Simulation summary

## [Ba(C₂H₄NO₂)(H₂O)₈]⁺ dissolved in water, distorted tricapped trigonal prismatic, singlet, ligand bound by 1 carboxyl O; ligand, in any protonation state: glycinate
ωB97M-V/SMD//B3LYP-D4 with no outer waters results
HOMO energy: -9.782 eV
E_LUMO (possibly a diffuse state): 0.278 eV
continuum solvation free energy ΔG_solv: -351.7 kJ/mol
dipole moment about the center of mass: 16.23 D

## gas-phase dissociation SH(NMe2)⁻ (in loosely held pieces) → SH⁻ + NMe2
ωB97M-V//ωB97X-D3(BJ) results
remark: not checked against measurements
dissociation energy (T = 0 K): 0.39 eV

## Zn-for-Ga substitution in a freestanding monolayer of GaS
HSE06 results
remark: such sites, shapes and spins missed their lab check
net spin polarization N_↑ − N_↓ in the -1 charge state: 0.0 Bohr magnetons
nearest-neighbor distance of the Zn atom (to S) in the -1 charge state: 2.38 Å
net atomic charge of Zn from Bader analysis, charge state -1: 0.69 e

## Pt2B in P63/mmc, r2SCAN structure
r²SCAN + Boltzmann transport with a constant relaxation time results
remark: this method missed its lab check on Hall coefficients for a constant mean free path; the lattice has imaginary phonons at 295 K in one or more functionals
ordinary R_H (B ∥ a, B → 0, 295 K): 0.286 ×10⁻¹⁰ m³/C
normal Hall coefficient at 295 K in a weak magnetic field parallel to c (negative for n-type conduction): 1.16 ×10⁻¹⁰ m³/C
direction-averaged ordinary low-field Hall coefficient R_H at 295 K (negative for electrons): 0.576 ×10⁻¹⁰ m³/C

## ZrSi2 in Cmcm, (131) surface, outer planes as cut: Si/Zr/Si2/ZrSi at depths of 0.0/0.1/0.2/0.4 Å, axes: 3.7 × 14.8 × 3.7 Å
optB88-vdW//rev-vdW-DF2 results
remark: not checked against measurements
electron work function: 4.5 eV
expt.: ZrSi2 (Cmcm): work function = 3.95 eV

## diamond cubic Si, indium-iron pair (In_Si–Feᵢ), charge 0, spin 3/2, about C2v symmetry, nucleus: Si with 4 Si at 2.35 to 2.36 Å, 5.95 Å from the atom with the most spin, mean of 2 alike
PBEsol on HSE06 geometries results
Voronoi spin population of the atom: 0.021 electrons

## 4H-SiC, cadmium replacing silicon (Cd_Si), at the h site of Si, total magnetic moment 2 μ_B for q = 0 and 1 μ_B for q = -1
DD-r²SCAN results
remark: such values missed their lab check
Franck–Condon shift d_FC in charge state 0, from the geometry of charge state -1: 0.29 eV
Huang–Rhys factor in charge state 0, starting from the geometry of charge state -1: 5.4
accepting-mode phonon energy ħΩ for charge state 0, along the 0/-1 configuration coordinate: 44 meV
Franck–Condon shift d_FC in charge state -1, from the geometry of charge state 0: 0.34 eV
Huang–Rhys factor in charge state -1, starting from the geometry of charge state 0: 5.5
accepting-mode phonon energy ħΩ for charge state -1, along the 0/-1 configuration coordinate: 54 meV

## gaseous GaHEt2, name: diethylhydridogallium
CCSD(T)//ωB97X-D3(BJ) results
remark: not checked against measurements; the ion is at best metastable
EA (adiabatic): 0.06 eV
anion vertical electron detachment energy (VEDE): 0.76 eV

## R-type WS₂ homobilayer with AbA BcB stacking, under +1% biaxial strain, stacking listed bottom to top, anions in uppercase
r²SCAN+rVV10 results
remark: not checked against measurements
calculated energy gap: 1.3 eV

## N dopant at the O site of amorphous In-Ga-O with cation ratio In:Ga = 1:5, 3-fold O site, pre-defect distances 1.87/1.94 Å to Ga and 2.16 Å to In
DD-PBE0 results
remark: a learned potential made the glass; not checked against measurements, and a related check on crystals missed; a single hole may be bound too weakly; one site in one model
E_c − ε(1−/0): 2.12 eV
ε(1−/0) − E_v: 2.21 eV

## a-SiO₂, one Ne atom, min.-energy site, 1 cell, d(center–nearest atom) = 2.95 Å in pristine glass, min. contact d(Ne···O) = 2.97 Å
r²SCAN+rVV10 results
remark: not checked against measurements; a learned potential made the glass
solution energy (relative to the free gas, negative if bound): -0.16 eV
zero-point vibrational energy (ZPVE) correction to the solution energy: 0.01 eV

## scandium interstitial in amorphous SiO₂, charge state q = +1, electron chemical potential at midgap, average over the cells' most stable sites
HSE06 on r²SCAN geometries results
remark: not checked against measurements; a learned potential made the glass
solution energy (atomic Sc reference): -4.71 eV

## splitting of chemisorbed SiCl₃CH₃ into adsorbed SiCl₂CH₃ and a chlorine adatom on Si-terminated MoSi₂(112) with the tetragonal structure
rev-vdW-DF2 results
remark: not checked against measurements
surface reaction energy ΔE, each adsorbate in its own cell: -1.26 eV

## β-Si₃N₄, tin replacing silicon (Sn_Si), net magnetization 1 μB (q = -1), 0 μB (q = -2)
HISS results
remark: one charge is never the lowest (negative U); it has rearranged away from the named sites; one vibration describes it poorly; such barriers missed their lab check, and real ones can be far lower
classical electron-capture energy barrier from the crossing of the configuration-coordinate curves, initial charge -1: 0.05 eV
Marcus activation energy for electron capture by the defect in charge state -1: 0.02 eV
Marcus barrier for valence-band hole capture by the -2 charge state: 0.40 eV

## clean Cu₂O(111), ordered monolayer of the alcohol C12H26O (R-OH → RO* + H*, R = dodecyl, H* on a surface anion), 3-molecule cell, 4.84 molecules/nm²
rev-vdW-DF2 results
remark: this kind of calculation missed its lab check; a non-stoichiometric surface may be more stable; not every molecule is bonded to the surface; protons moved, so the layer isn't quite the equation's product; includes a rearrangement of the surface
monolayer thickness (top atom of the uncoated surface to top atom of the molecules, excluding H): 14.3 Å

## gas-phase reaction CH3NC(CH3)NCO → CH3NCCH2 + NHCO
rev-vdW-DF2//ωB97M-V results
remark: the same calculation in ωB97M-V missed its lab check on main-group barriers
activation enthalpy at 298 K (one step): 163.3 kJ/mol

## formation of the RuF₂⁺/O⁻ ion pair in electron collisions with free RuOF₂ molecules
B2GP-PLYP-D3(BJ)//ωB97X-D3(BJ) results
remark: not checked against measurements
minimum energy thermochemically required for the reaction at 0 K: 13.46 eV

## gas-phase dissociative ionization e⁻ + TaEtCl4 → TaCl4⁺ + C2H5 + 2 e⁻
ωB97M-V//ωB97X-D3(BJ) results
remark: not checked against measurements
minimum energy thermochemically required for the reaction at 0 K: 9.41 eV

## m-Hf₀.₅Zr₀.₅O₂ (101) slab in vacuum (P21/c, 5 cation layers), clean surfaces, Hf and Zr occupying alternate lattice planes
r²SCAN+rVV10 results
remark: not checked against measurements
avg. cation Bader charge, cation layer no. 1 from higher-vacuum-level surface: 2.57 e
avg. cation Bader charge, cation layer no. 2 from higher-vacuum-level surface: 2.64 e
avg. cation Bader charge, cation layer no. 3 from higher-vacuum-level surface: 2.66 e
avg. cation Bader charge, cation layer no. 4 from higher-vacuum-level surface: 2.65 e
avg. cation Bader charge, cation layer no. 5 from higher-vacuum-level surface: 2.56 e

## NiAl in Pm-3m, V on Al's site
r2SCAN results
point-defect relaxation volume from a 216-site supercell calculation: 1.0 Å³
nearest defect atom–Ni distance: 2.44 Å
Q_Bader(V), defect atom: 1.08 e

## H atom adsorbed on the Al/Ir-terminated (110) surface of IrAl
r²SCAN+rVV10//rev-vdW-DF2 results
remark: the same calculation in rev-vdW-DF2 missed its lab check
formation energy relative to H₂(g): -0.73 eV

## gaseous GaBr3(thf), name: tribromo(tetrahydrofuran)gallium
binary-encounter-Bethe (BEB) theory on Hartree-Fock orbitals with an ωB97M-V threshold results
remark: not checked against measurements
total cross section for ionization by electron impact at 12 eV: 0.909 Å²
total cross section for ionization by electron impact at 15 eV: 3.99 Å²
total cross section for ionization by electron impact at 20 eV: 9.57 Å²
total cross section for ionization by electron impact at 30 eV: 17.2 Å²
total cross section for ionization by electron impact at 50 eV: 23.4 Å²
total cross section for ionization by electron impact at 70 eV: 24.6 Å²

## bare Mo(110), C atom (in C4H9S; bonded to 2 H and 2 C; the lower in binding energy of 2 such) of reacted BuSH (split into C4H9S (on Mo) and H (on Mo)), coverage 0.89 per nm²
r²SCAN ΔSCF on r²SCAN+rVV10 geometries results
remark: its lab check passed, but had no case like this; other products may be lower
BE(C 1s) relative to the Fermi edge with single-line experimental calibration: 284.86 eV

## alpha-GaN, titanium at an interstitial site (Tiᵢ), charge +2, spin 1, about C3v symmetry, nucleus: N with 4 Ga at 1.91 to 1.95 Å, 4.14 Å from the atom with the most spin, mean of 3 alike
HSE06 results
integrated p spin density inside the atomic PAW sphere: 0.003 electrons

## O₃ adsorbed on a bare In₀.₅Ga₀.₅As(110) slab, molecularly adsorbed at 0.69 per nm²
rev-vdW-DF2//r²SCAN+rVV10 results
remark: the same calculation in r2SCAN+rVV10 missed its lab check; the alloy is an ordered stand-in; at best metastable, as a reacted form is lower in r2SCAN+rVV10
binding energy to the surface (negative if bound): -2.15 eV

## B2 PdCu in Pm-3m, r2SCAN structure
r²SCAN + Boltzmann transport with a constant mean free path results
remark: not checked against measurements
orbital magnetoresistance with the field perpendicular to the current (three-axis average, field × mean free path = 100 T nm): 1.4 %
orbital magnetoresistance with the field perpendicular to the current (three-axis average, field × mean free path = 1000 T nm): 27 %
ordinary (orbital) longitudinal magnetoresistance averaged over three axes at a field–mean-free-path product of 100 T nm: 0.65 %
ordinary (orbital) longitudinal magnetoresistance averaged over three axes at a field–mean-free-path product of 1000 T nm: 8.4 %

## amorphous In-Ga-Zn oxide (In:Ga:Zn = 3:1:1), O atom (neighbours Zn at 1.95 Å (which has 4 O), In at 2.11 Å (5 O), In at 2.15 Å (6 O), In at 2.20 Å (6 O); 2.27 Å from the defect) at an O vacancy holding one H (charge +1; as H on metal; the missing O was bonded to 1 In and 3 Zn; nearest metals Zn at 2.0 Å, Zn at 2.1 Å, Zn at 2.4 Å, In at 2.5 Å and In at 3.0 Å)
LAK ΔSCF on r²SCAN geometries results
remark: not checked against measurements; a learned potential made the glass; without the cell's charged background, about 0.2 eV higher per unit of positive charge
O 1s binding energy relative to the average for oxygen in the defect-free film: 0.38 eV

## cyclo[C(CHCH3)CHCHCHCH] adsorbed on Ni/Si-terminated NiSi(111)
detailed balance with unit sticking on optB88-vdW//rev-vdW-DF2 results
remark: the same calculation in rev-vdW-DF2 missed its lab check on binding energies
log10(k_des/s⁻¹) at 200 °C: -5.5
log10(k_des/s⁻¹) at 300 °C: -1.3
log10(k_des/s⁻¹) at 400 °C: 1.7

## BN in F-43m, interstitial H next to interstitial H, charge 0, atom: B with 2 H at 1.09 to 1.44 Å and 3 N at 1.54 Å, 1.1 Å from the defect
r2SCAN results
net Bader charge on B in the ground state: 2.04 e
change in B Bader charge relative to the perfect crystal: -0.15 e

## amorphous In-Ga-Zn oxide (In:Ga:Zn = 5:1:3), H atom (neighbours In at 1.78 Å (which has 6 O), In at 2.06 Å (5 O); nearest O at 2.39 and 2.47 Å) at interstitial H (charge -1; as H on metal; nearest metals In at 1.8 Å, In at 2.1 Å, Zn at 2.3 Å, In at 3.2 Å and In at 3.3 Å)
r2SCAN results
remark: such values missed their lab check, which had only other elements; a learned potential made the glass; usually not the lowest form at this charge; includes a lasting rearrangement of the glass
quadrupolar coupling C_Q(²H): 0.071 MHz
EFG asymmetry parameter η: 0.18

## Hacac adsorbed on Al-terminated θ-CuAl2(001), Hacac: acetylacetone (enol)
RPBE//rev-vdW-DF2 results
remark: the same calculation in rev-vdW-DF2 missed its lab check
ΔE_ads (negative for stable adsorption): -0.76 eV
ΔE_f (vs. CH₄(g), H₂O(g), H₂(g)): 5.35 eV

## Pca2₁ ZrO₂ with 6.25% Ge on the cation sites, fully relaxed, one Zr₃₀Ge₂O₆₄ special quasirandom structure (SQS), single-domain, x_1 along the long axis and x_3 along P, with P referenced to fluorite
LDA results
remark: not checked against measurements
stiffness tensor element c11: 350 GPa
stiffness tensor element c22: 380 GPa
stiffness tensor element c33: 381 GPa
stiffness tensor element c23: 135 GPa
stiffness tensor element c13: 118 GPa
stiffness tensor element c12: 141 GPa